CdHg5Te6 (P3m1), V_Te⁰ center (site 5 of 6), 36-atom cell, from the pure elements / PET-OMat-S (machine-learned potential) / E_f: 1.17 eV
Ca3La3Sn4 (Amm2), Y_La center (site 1 of 2), 1 in 9 / AM05 (remark: doubtful: it includes the strain energy of another functional's geometry) / substitutional energy: 0.18 eV